Compound, Space group, Case, Theory, Remark, γ_surf [J m⁻²]
Sc5Cu4Al, P4/mmm, "(110) surface, 9.1 Å film", BEEF-vdW, doubtful: it includes the strain energy of another functional's geometry, 1.36
Ta5Nb4Ru, P4/mmm, "(110) surface plane, 9.1 Å thick film", r2SCAN, -, 2.45
SrAuSbTe3, P21/m, "(010) surface, 8.8 Å film", HSE06, -, 0.23
Y2Al, Pnma, "(010) surface, 7.6 Å film", r2SCAN, -, 1.20